First-principles data

Crystal, Space group, System, Method, Volume [Å³/atom]
monoclinic CdSbO₂F, "P2₁/m, #11", (100)-plane biaxial strain: +1%, rVV10, 16
cubic InLu₃S, "Pm-3m, #221", -, optB86b-vdW, 25